crystal	system	method	work function [eV]
(001) FeB-type ZrGe surface	8.1 Å film	r2SCAN+SOC	3.77